## NdMoO4Br (P-1, triclinic), N-for-O substitution, atomic position 2i: 0.19, 0.43, 0.7
r2SCAN with HSE06 band edges results
remark: further charges may be stable
ZPL energy for electron capture by the 0 charge state: 1.94 eV
relaxation energy for electron capture in charge state 0: 1.01 eV
average phonon energy for electron capture in charge state 0: 24 meV
Huang–Rhys factor (lower bound) for electron capture in the 0 charge state: 42.8
classical electron capture barrier ΔEb (initial charge 0): 0.21 eV
peak emission energy Eem for electron capture at charge 0 (if radiative): 0.93 eV